Simulation summary

- Zr6RhZn5 in Immm: r²SCAN principal component of the electric field gradient at the rhodium site -0.64 ×10²¹ V/m², electric field gradient asymmetry η at the rhodium nucleus 0.96